Calculated properties

Crystal & Space group & Method & Calculated VBM–CBM gap [eV] & expt. \\
\hline
K3CuSb2 & P21 & DFT-HSE06 & 1.3 & - \\
Cr$_{9}$Te & P4/mmm & r2SCAN+rVV10 & 0.0 & - \\
chalcopyrite AgInS2 & I-42d & DFT-HSE06 & 1.5 & band gap 1.9 eV (chalcopyrite, direct, at unspecified low temperature, electroreflectance) \\
La2MgO4 & Pnma & DFT-r2SCAN & 3.7 & - \\
CsCuFe$_{2}$Se$_{3}$S & Imm2 & DFT-r2SCAN & 0.4 & - \\
CdAl$_{2}$GeP$_{4}$ & I-4 & DFT-r2SCAN & 1.3 & - \\
Y2Be2[B2O6(OH)](OH)3 & P21 & DFT-HSE06 & 6.6 & - \\
K$_{4}$Al$_{3}$Si$_{3}$O$_{12}$ & P-43n & DFT-HSE06 & 0.0 & - \\